Simulation summary

wurtzite zinc oxide [P63mc], pair made of a missing zinc atom and zinc-site tin (v_Zn–Sn_Zn), charge +2, spin 1, about Cs symmetry, nucleus: Zn with 4 O at 1.94 to 2.01 Å, 2.01 Å from the atom with the most spin, mean of 2 alike / PBEsol on HSE06 geometries (remark: the isotropic part lacks core polarization) / isotropic hyperfine coupling constant of ⁶⁷Zn -8.36 MHz / axial hyperfine parameter b(⁶⁷Zn) (where A∥ = a + 2b) -1.24 MHz